{"compound": "niobium (Nb)", "space_group": "Im-3m, no. 229", "system": "free-standing (110) nanofilm (thickness 1.17 nm), 5 atomic planes, ordered array of 6.4 H adatoms per nm² on the upper surface", "method": "PBEsol on rescaled r²SCAN geometries", "remark": "not checked against measurements", "E_ads per H atom (vs. ½ H2, negative = exothermic, ZPE excluded) [eV]": -1.04}